Simulation summary

Compound	System	Method	Work function [eV]
FeB-type SiTh	(001) surface plane	r2SCAN	3.1